Simulation summary

## Fe3 N8 Sr8 (C2/m), (201) slab
r2SCAN results
surface energy: 0.75 J/m²

## A15 Mo3Pt (Pm-3n), (111) surface
r2SCAN results
surface energy: 2.90 J/m²

## Cu2 Zn1 (P-3m1), (01-11) slab
r2SCAN+rVV10 results
surface energy: 1.51 J/m²

## BaCu2Ga (R-3m), (10-14) surface
PBEsol results
surface energy: 0.84 J/m²

## As1 Cd1 Ge1 P1 Sn1 (P1), (232) slab
r2SCAN+rVV10 results
surface energy: 0.79 J/m²

## Be1 Cr2 O4 (Pnma), (111) slab
r2SCAN+U results
remark: may be polar
surface energy: 2.09 J/m²

## B16 Ca7 Mn1 O48 Zr8 (R-3), (10-14) slab
r2SCAN results
surface energy: 0.94 J/m²

## W7Mo (R-3m), (10-14) surface
PBEsol results
surface energy: 3.72 J/m²